Crystal & System & Theory & Remark & Result \\
\hline
aminated (001) surface of monoclinic HfO$_{2}$ with 3.8 bridging NH$_{2}$ and 3.8 bridging OH groups per nm² & surface O atom (bonded to N and 2 Hf; accepting an H bond from O; 0.6 Å below the adsorbate-free surface's top heavy atom) beside reacted ClF3 (split into ClF (with no bond to the surface) and 2 × F (on Hf)), θ = 0.95 nm⁻² & r²SCAN on r²SCAN+rVV10 geometries & the surface is metastable, as it has a lower form; other products may be lower & atoms-in-molecules (AIM) charge on O in the ground state -0.87 e; Bader atomic charge q(O) in the core-hole final state, hole charge counted -0.50 e \\
hydroxylated monoclinic ZrO2(-111), with 4.5 bridging OH per nm² & surface O atom (bonded to 3 Zr, and to Si of the adsorbate; 0.8 Å below the adsorbate-free surface's top heavy atom) beside intact adsorbed SiH3(NiPr2), coverage 0.75 per nm² & r²SCAN on r²SCAN+rVV10 geometries & a bond of the surface opens & atoms-in-molecules (AIM) charge on O in the ground state -1.47 e; Bader atomic charge q(O) in the core-hole final state, hole charge counted -0.90 e \\
α-cristobalite SiO2(101) with 4.9 single silanols per nm² & surface O atom (bonded to H and Si, and to La of the adsorbate; level with the adsorbate-free surface's top heavy atom) beside the adsorbed product of the step O-La(C5H5)2* + O3 → O-La(C5H5)(C5H5O3)* (earlier: LaCp3 binds at O-H and loses Cp as CpH), coverage 0.61 per nm² & r²SCAN on r²SCAN+rVV10 geometries & the product may have lower forms & atoms-in-molecules (AIM) charge on O in the ground state -1.49 e; Bader atomic charge q(O) in the core-hole final state, hole charge counted -0.91 e \\
hydroxylated α-Al$_{2}$O$_{3}$ (0001) facet with bridge-bonded OH at a surface concentration of 15.3/nm² & surface O atom (bonded to H and 2 Al, and to Al of the adsorbate; donating 2 H bonds to O; level with the adsorbate-free surface's top heavy atom; one of 2 alike) beside the adsorbed product of the step O-AlMeCl* + O3 → O-AlCl(OOOMe)* (earlier: AlMe2Cl monomer binds at O-H and loses Me as CH4), θ = 0.73 nm⁻² & r²SCAN on r²SCAN+rVV10 geometries & the product may have lower forms & atoms-in-molecules (AIM) charge on O in the ground state -1.52 e; Bader atomic charge q(O) in the core-hole final state, hole charge counted -0.95 e; initial-state O 1s CLS range over like atoms (max − min) 0.16 eV \\